gas-phase reaction PtF6 + HCOOH → Pt(HCOO)F5 + HF by ωB97M-V//ωB97X-D3(BJ) → Eckart tunneling coefficient of the highest-lying transition state at 100 °C 1, Eckart tunneling coefficient of the highest-lying transition state at 200 °C 1, Eckart tunneling coefficient of the highest-lying transition state at 300 °C 1, Eckart tunneling coefficient of the highest-lying transition state at 400 °C 1
the gas-phase protolysis CrO2Cl2 + CH3OH → CrO2(CH3O)Cl + HCl by ωB97M-V//ωB97X-D3(BJ) → Eckart tunneling coefficient of the highest-lying transition state at 100 °C 1.6, Eckart tunneling coefficient of the highest-lying transition state at 200 °C 1.3, Eckart tunneling coefficient of the highest-lying transition state at 300 °C 1.2, Eckart tunneling coefficient of the highest-lying transition state at 400 °C 1.2
gas-phase Al(CH3CH(CH3)O)(CH3)2 + HI → Al(CH3CH(CH3)O)(CH3)I + CH4 by ωB97M-V//ωB97X-D3(BJ) → Eckart tunneling coefficient of the highest-lying transition state at 100 °C 1.3, Eckart tunneling coefficient of the highest-lying transition state at 200 °C 1.2, Eckart tunneling coefficient of the highest-lying transition state at 300 °C 1.1, Eckart tunneling coefficient of the highest-lying transition state at 400 °C 1.1
vapor-phase abstraction reaction of Hf(CH3O)4 with fluorine atoms producing Hf(CH3O)3(HCHO) and HF by ωB97M-V//ωB97X-D3(BJ) → Eckart tunneling coefficient of the highest-lying transition state at 100 °C 1, Eckart tunneling coefficient of the highest-lying transition state at 200 °C 1, Eckart tunneling coefficient of the highest-lying transition state at 300 °C 1, Eckart tunneling coefficient of the highest-lying transition state at 400 °C 1
gas-phase reaction Sn(CH3O)(CH3)3 + CH3OH → Sn(CH3O)2(CH3)2 + CH4 by ωB97M-V//ωB97X-D3(BJ) → Eckart tunneling coefficient of the highest-lying transition state at 100 °C 2.5, Eckart tunneling coefficient of the highest-lying transition state at 200 °C 1.7, Eckart tunneling coefficient of the highest-lying transition state at 300 °C 1.4, Eckart tunneling coefficient of the highest-lying transition state at 400 °C 1.3
gas-phase reaction RhClI2 + HI → RhI3 + HCl by ωB97M-V//ωB97X-D3(BJ) → Eckart tunneling coefficient of the highest-lying transition state at 100 °C 1, Eckart tunneling coefficient of the highest-lying transition state at 200 °C 1, Eckart tunneling coefficient of the highest-lying transition state at 300 °C 1, Eckart tunneling coefficient of the highest-lying transition state at 400 °C 1
gas-phase reaction SnH3Cl + H2 → SnH4 + HCl by ωB97M-V//ωB97X-D3(BJ) → Eckart tunneling coefficient of the highest-lying transition state at 100 °C 2.1, Eckart tunneling coefficient of the highest-lying transition state at 200 °C 1.6, Eckart tunneling coefficient of the highest-lying transition state at 300 °C 1.3, Eckart tunneling coefficient of the highest-lying transition state at 400 °C 1.2
gas-phase ligand exchange Ru(CH3)Cp(CO)2 + Al(CH3)3 → Ru(CH3)2(CO)2 + Al(CH3)2Cp by ωB97M-V//ωB97X-D3(BJ) → Eckart tunneling coefficient of the highest-lying transition state at 100 °C 1, Eckart tunneling coefficient of the highest-lying transition state at 200 °C 1, Eckart tunneling coefficient of the highest-lying transition state at 300 °C 1, Eckart tunneling coefficient of the highest-lying transition state at 400 °C 1
gas-phase abstraction Sc(Me-amd)Cp2 + CH3 → Sc(CH3NC(CH2)NCH3)Cp2 + CH4, Me-amd: N,N'-dimethylacetamidinate by ωB97M-V//ωB97X-D3(BJ) → Eckart tunneling coefficient of the highest-lying transition state at 100 °C 9.5, Eckart tunneling coefficient of the highest-lying transition state at 200 °C 3.7, Eckart tunneling coefficient of the highest-lying transition state at 300 °C 2.4, Eckart tunneling coefficient of the highest-lying transition state at 400 °C 1.9
the gas-phase oxidative addition Rh(EtCp)(CO) + H2O → RhH(EtCp)(OH)(CO) by ωB97M-V//ωB97X-D3(BJ) → Eckart tunneling coefficient of the highest-lying transition state at 100 °C 2.4, Eckart tunneling coefficient of the highest-lying transition state at 200 °C 1.7, Eckart tunneling coefficient of the highest-lying transition state at 300 °C 1.5, Eckart tunneling coefficient of the highest-lying transition state at 400 °C 1.3
the gas-phase protolysis Ti(CH3)2Cp2 + HCOOH → Ti(HCOO)(CH3)Cp2 + CH4 by ωB97M-V//ωB97X-D3(BJ) → Eckart tunneling coefficient of the highest-lying transition state at 100 °C 2.2, Eckart tunneling coefficient of the highest-lying transition state at 200 °C 1.6, Eckart tunneling coefficient of the highest-lying transition state at 300 °C 1.4, Eckart tunneling coefficient of the highest-lying transition state at 400 °C 1.3
gas-phase reaction SiF4 + PH3 → PH2SiF3 + HF by ωB97M-V//ωB97X-D3(BJ) → Eckart tunneling coefficient of the highest-lying transition state at 100 °C 3, Eckart tunneling coefficient of the highest-lying transition state at 200 °C 1.9, Eckart tunneling coefficient of the highest-lying transition state at 300 °C 1.5, Eckart tunneling coefficient of the highest-lying transition state at 400 °C 1.3